Computed values

formula  space group  case  observed  functional  result
CdAlGe3Si3AsS  R3m  -  -  r2SCAN  density ρ 4.07 g/cm3; energy relative to competing phases 47 meV atom⁻¹; E_coh 3.85 eV per atom
Mn₂PtO₆  P4₂/mnm  -  -  r2SCAN+U  maximum atomic magnetic moment μ_max 2.53 Bohr magnetons; magnetisation μ0M 0.00 T; energy advantage of parallel spin alignment over the best alternative arrangement -40 meV per magnetic atom
La₂NiSe₂S₂  I4/mmm  -  -  r2SCAN  net magnetization 0.00 μB/atom
Sb₃Se₂  C2/m  -  -  HSE06  calculated band gap Eg 0.38 eV
Y₃InN₂  P6₃/mmc  -  -  r2SCAN  ρph(300 K) along the best-conducting direction (r2SCAN, SOC-corrected where applicable) 23.99 micro-ohm cm
TlBa₂NbO₆  R3̄m  (011̄2) slab  -  r2SCAN  ionisation energy 4.42 eV
CaGdTiNbO₇  Imma  -  -  HSE06  calculated smallest valence-to-conduction band separation at the same k-point 4.31 eV
K₅Te  Pmmn  -  -  r2SCAN  E_f -0.49 eV per atom
Cs₂Rb₃KTa₂O₈  R3  -  -  PBE0  atomic volume 24.3 Å3/atom
Sr11GaSb9  Iba2  -  -  HSE06  calculated smallest valence-to-conduction band separation at the same k-point 1.46 eV
ScZrN₂  P4₂/mmc  -  -  r2SCAN  atomic volume 11.7 Å3/atom
CaC₇  Cmmm  -  -  PBEsol  net magnetization 0.00 μB/atom
CsW₂O₆  Fd3̄m  -  -  r2SCAN+rVV10  maximum atomic magnetic moment μ_max 0.23 Bohr magnetons; magnetisation μ0M 0.09 T; magnitude of the spin polarization at the Fermi level 100 %; energy advantage of parallel spin alignment over the best alternative arrangement 12 meV per magnetic atom
ordered Mg₀.₅Zn₀.₅O  P3m1  -  Mg0.5Zn0.5O (alloy): band gap 4.5 eV (film, metastable solid solution)  r2SCANh  calculated band gap Eg 2.85 eV
Co₂AlSi  Fm3̄m  -  -  r2SCAN  compression modulus 222 GPa
Li₂Ti₂NiPdIn₂  P4̄m2  -  -  HSE06  calculated smallest valence-to-conduction band separation at the same k-point 0.95 eV
Li₃P  Pm3̄n  -  Li3P (Na3As type, P63/mmc): density 1.43 g/cm³ (298 K)  r2SCAN+rVV10  density ρ 1.61 g/cm3; energy relative to competing phases 74 meV atom⁻¹; E_coh 2.82 eV per atom
Cr₂AlB₂ MAB phase  -  -  -  PBEsol  ρ(300 K) for 8 nm × 8 nm wire 9.5 micro-ohm cm
Y7O6F9  P2/c  -  -  r2SCAN  density ρ 5.09 g/cm3; energy relative to competing phases 14 meV atom⁻¹; E_coh 6.68 eV per atom
L12 FePd3  Pm-3m  -  saturation moment per atom 1 μB (Cu3Au type, approximate value)  r2SCAN  net magnetization 1.11 μB/atom
HgZnSi₂As₄  I4̄2m  (105) slab  -  r2SCAN  surface energy σ 0.64 J/m²
Ta3W2Al  P4/mmm  -  -  r2SCAN  density ρ 15.45 g/cm3; energy relative to competing phases 54 meV atom⁻¹; E_coh 7.39 eV per atom; total density of states (TDOS) at EF 0.49 per eV per atom
Ag₃TaTe₄  P4̄3m  temperature: 300, bands: hse06, carriers: holes, doping: 19  -  strained cells' stresses (r2SCAN+rVV10)  longitudinal elastic modulus (AMSET input) 36 GPa
NiGeO₃  P2₁/c  -  -  r2SCAN+U  maximum atomic magnetic moment μ_max 1.71 Bohr magnetons; magnetisation μ0M 0.00 T; energy advantage of parallel spin alignment over the best alternative arrangement -3 meV per magnetic atom